Simulation summary

MgGe30TcTe32 in Cm by r²SCAN+rVV10 → incompressibility 40 GPa
hexagonal Sr2Th3Ge3C in #193 by DFT-r2SCAN → shear modulus μ 38 GPa, Young's modulus E 96 GPa
tetragonal TiCoGa4Ge(112) slab in #123, no spin by DFT-r2SCAN → vacuum work function 4.5 eV
hexagonal KTaMo2Se6 in #189, neutral missing selenium atom (v_Se), Se-rich by r²SCAN+rVV10 → E_f 3.3 eV